First-principles data

According to r2SCAN+D4, HgAs2 (P-3m1) has a magnetic moment per atom of 0.00 μB/atom.

According to DFT-HSE06, InSiS3 (P-31m) has a theoretical direct band gap of 2.92 eV.